- ordered GaTe0.5Se0.5 (#164): r2SCAN+rVV10 (remark: doubtful: it includes the strain energy of another functional's geometry) ΔE relative to the P-6m2 ordered structure (30% unlike pairs) 0.242 meV atom⁻¹